r2SCAN run on MgZrN2 (R-3m) finished: net magnetic moment = 0.00 μB per atom
r2SCAN run on Bi₁₇In₆AlO₃₆ (P1, No. 1), (12̄0) face (remark: perhaps lowered by a distortion) finished: surface energy = 0.44 J/m²
r2SCAN run on Ti₅Sn₃ (P6₃/mcm, No. 193) finished: elongation of the equilibrium shape = 1, flatness of the equilibrium shape = 1.135, share of the equilibrium shape on its main form of face = 25 %, mean surface energy of the equilibrium shape = 1.59 J/m², formation energy of a 5 nm particle = -0.153 eV per atom, sphericity of the equilibrium shape = 0.96
RPBE run on LaPtSn₂ (Immm, No. 71), (105) face finished: adsorption energy of H by RPBE = 0.07 eV
r2SCAN run on Cu₃AsSeS₃ (Cm, No. 8) finished: net magnetic moment = 0.00 μB per atom
r2SCAN run on Ag₁₆Mg₇SnO₃₂ (I4̄, No. 82) finished: net magnetic moment = 0.00 μB per atom
r2SCAN run on Y₂PdZn₁₆ (R3m, No. 160) finished: density = 7.52 g/cm³, energy above competing phases = 0 meV/atom, cohesive energy = 2.22 eV/atom, states at Fermi level = 0.33 per eV per atom
r2SCAN run on Zr4BN3 (Cmmm), (010) surface finished: surface energy = 1.57 J/m²
r2SCAN run on ScRh₃Ga₂ (Cmmm, No. 65) finished: formation energy = -0.91 eV per atom
r2SCAN run on V₅GeSi₂ (Fmmm, No. 69) finished: formation energy = -0.57 eV per atom
the study of adsorption in BEEF-vdW (on RPBE's structures) run on Cu₃Sn (Cmcm, No. 63), (010) face finished: spread of the adsorption energy of COOH over BEEF-vdW's ensemble = 0.18 eV, spread of the adsorption energy of COOH less that of HCOO over BEEF-vdW's ensemble = 0.13 eV, spread of the adsorption energy of HCOO over BEEF-vdW's ensemble = 0.21 eV
r2SCAN run on Ba₄TiN₄ (P1̄, No. 2) finished: volume = 21.8 Å³ per atom